First-principles data

* Ge(100)-(2×1):H,SH with one of each on every dimer and all SH along the same edge of the row, surface S atom (bonded to Ge, and to Zn of the adsorbate; 0.1 Å below the adsorbate-free surface's top heavy atom) beside the adsorbed product of the step S-H* + ZnEt2 → S-ZnEt* + C2H6, adsorption density 0.78 nm⁻²: r2SCAN on r2SCAN+rVV10 geometries (remark: the product may have lower forms) Bader atomic charge q(S) in the electronic ground state -0.84 e, Bader charge on S in the core-hole state, including the charge of the hole -0.52 e
* baddeleyite-type HfO2, defect pair of In substituting for Hf and S substituting for O, charge -1, on the O site with 3 Hf at 2.04 to 2.14 Å, atom: S with 1 In at 2.32 Å, 4 Hf at 2.41 to 3.10 Å and 6 O at 2.71 to 2.93 Å, part of the defect: DFT (r2SCAN) ground-state q_Bader(S) -1.05 e
* 2H-WS2 (space group P63/mmc), vacancy of S next to a vacancy of W, 2H polytype, at the measured lattice, charge -2: DFT (r2SCAN) (remark: the ground state's spin is unsure) Bader charge on a single S atom at 1.9 Å from the defect centre -0.63 e, S Bader charge (mean of 2 atoms, 2.5 Å from defect centre) -0.67 e, W Bader charge (mean of 2 atoms, 2.5 Å from defect centre) 1.24 e, S Bader charge (mean of 2 atoms, 3.3 Å from defect centre) -0.73 e, W Bader charge (mean of 2 atoms, 3.4 Å from defect centre) 1.41 e, S Bader charge (mean of 2 atoms, 3.5 Å from defect centre) -0.64 e
* 2H-MoS2, defect pair of F substituting for S and Re substituting for Mo, 2H polytype, experimental lattice constants, charge state 0: DFT (r2SCAN) Bader charge on a single S atom at 2.3 Å from the defect centre -0.62 e, Mo Bader charge (mean of 2 atoms, 2.3 Å from defect centre) 1.37 e, S Bader charge (mean of 2 atoms, 2.6 Å from defect centre) -0.60 e, Bader charge on a single S atom at 3.3 Å from the defect centre -0.64 e, Mo Bader charge (mean of 2 atoms, 3.4 Å from defect centre) 1.27 e, S Bader charge (mean of 2 atoms, 3.5 Å from defect centre) -0.57 e
* Ru(0001), with a quarter layer of O in hcp hollows (2×2), S atom (bonded to O and 2 Cl) of intact adsorbed SOCl2, coverage 0.99 per nm²: r2SCAN on r2SCAN+rVV10 geometries (remark: at best metastable, as a reacted form is lower) Bader atomic charge q(S) in the electronic ground state 1.56 e, Bader charge on S in the core-hole state, including the charge of the hole 1.05 e, Bader electron gain ΔN of the adsorbate in response to core ionization (overestimates the transferred charge) 1.05
* clean (110) surface of In0.5Ga0.5As, S atom (bonded to H and C, and to Ga of the surface) of intact adsorbed EtSH, adsorption density 0.69 nm⁻²: r2SCAN on r2SCAN+rVV10 geometries (remark: the alloy is an ordered stand-in) Bader atomic charge q(S) in the electronic ground state -0.08 e, Bader charge on S in the core-hole state, including the charge of the hole -0.14 e, Bader electron gain ΔN of the adsorbate in response to core ionization (overestimates the transferred charge) 0.40
* zinc-blende ZnS (space group F-43m, cubic), defect pair of a vacant S site and a vacant S site, charge 0, atom: S with 4 Zn at 2.27 to 2.37 Å, 3.8 Å from the defect: DFT (r2SCAN) ground-state q_Bader(S) -0.93 e, S Bader charge variation ΔQ with respect to the perfect lattice 0.01 e
* clean (100) surface of TiN, S atom (bonded to O) of intact adsorbed SOCl2, adsorption density 0.86 nm⁻²: r2SCAN on r2SCAN+rVV10 geometries (remark: partly dissociated, with a bond stretched by over 18%; at best metastable, as a reacted form is lower) Bader atomic charge q(S) in the electronic ground state 0.91 e, Bader charge on S in the core-hole state, including the charge of the hole 0.59 e, Bader electron gain ΔN of the adsorbate in response to core ionization (overestimates the transferred charge) 1.12
* Cu (space group Fm-3m, cubic), (111) cleavage through a layer of substitutional S on Cu sites, 9.04 S atoms/nm² (1 per 2 primitive surface cells), charge-neutral supercell, cleaved between atomic layers 2.06 Å apart, S on the relaxed cleavage surface: DFT (r2SCAN) Bader charge on S -0.47 e, minimum S-Cu distance 2.264 Å, height of sulfur relative to the outermost substrate atom 0.63 Å
* Rh (space group Fm-3m), cleavage through a sheet of S on Rh sites in the (111) plane, 4.0 S per nm² or 1 per 4 primitive cells of the plane, neutral cell, cut between atomic planes 2.19 Å apart, with S in the crystal before cleaving: DFT (r2SCAN) (remark: r2SCAN probably overstates the clean faces' magnetism) Bader charge on S -0.26 e, minimum S-Rh distance 2.245 Å, out-of-plane expansion at the sheet 0.07 Å
* Al (space group Fm-3m, cubic), S hopping between interstitial positions, highest saddle point for 3D diffusion, S coordinated by 6 Al, host Al displaced from lattice sites: DFT (r2SCAN) Bader charge on S -2.22 e, S Bader volume 22.8 Å3